Computed values

With PBEsol, we obtain for V_Ga (q = 0) (site 1 of 3) in Ga4PtSr2Zn3 (P-4m2) (periodic cell with 30 atoms) a density of electronic states g(E) within roughly 0.4 eV on either side of the Fermi level of 0.448 states/eV per atom. Calculations on a (010) film of BeZnTe2 (about 8 Å thick ({11-20} on the underlying hexagonal axes), with S for the outermost Te) with mBEEF yield a VBM depth below vacuum of 6.1 eV. With SCAN+rVV10, we obtain for O_i (q = 0) in AlInSe2 (R3m) (periodic cell with 28 atoms) a computed widest gap in the density of states around EF of 0.354 eV and a computed energy gap between occupied and unoccupied states of 0.000 eV. Calculations on the (100) surface of ScRhSi3 (Cmmm) (5.9 Å film) with PBEsol yield an E_vac − EF of 4.6 eV. Calculations on Ge10Mo4W (0 1 0) (Fmmm) (8.2 Å slab) with HSE06 yield a density of electronic states g(E) within roughly 0.2 eV on either side of the Fermi level of 0.362 states/eV per atom. Calculations on Cs5Na3Te8 (Cm) with PBEsol yield an average bond length from Na to its 11 closest atoms of 3.742 Å and an average bond length from Cs to its 11 closest atoms of 3.954 Å. Calculations on the (010) surface of FeNiSe4 (P21/c) (11.6 Å film) with LDA yield a magnetic moment per atom of 0.0 Bohr magnetons per atom. With revTPSS, we obtain for GeMn3Nb2 (R-3m) a density of electronic states g(E) within roughly 0.4 eV on either side of the Fermi level of 1.008 states/eV per atom, a spin polarisation near the Fermi level of 34.78 % and a maximum local spin moment of 1.409 μ_B. Calculations on CuLaPdY (F-43m) with PET-OMat-S (machine-learned potential) yield an E_f of -0.5 eV/atom. Calculations on Se_Ge (q = 0) (site 6 of 6) in Ge6SSe4Te (P1) (periodic cell with 24 atoms) with SCAN0 (remark: doubtful) yield a computed widest gap in the density of states around EF of 0.450 eV and a computed energy gap between occupied and unoccupied states of 0.450 eV. With PBEsol, we obtain for CoNi2Pd (P3m1) a lowest zone-center optical phonon frequency (negative if imaginary) of 87.31 cm-1. Calculations on Ba2Mg6SiGe2 (Amm2) with SevenNet-l3i5 (machine-learned potential) yield a modulus of rigidity (Hill average) of 17.58 GPa, a Young's modulus (Voigt–Reuss–Hill average) of 45.40 GPa, a highest zone-center phonon frequency of the computed cell of 238.4 cm-1, a Ba2Mg6Ge3–Ba2Mg6Si3 mixing energy (P-62m endmembers as reference) of 1.243 meV/atom, a Poisson's ratio νH in the Hill approximation of 0.291 and a longitudinal sound speed in the polycrystalline material of 4.230 km s⁻¹.